First-principles data

S-adsorbed Ru(10-10) (θ = 4.4 S/nm², initially adsorbate-free surface), 0.92 nm² surface cell / r2SCAN+rVV10 (remark: r2SCAN+rVV10's magnetism here may be an artefact) / back-bond scission count per cell: 0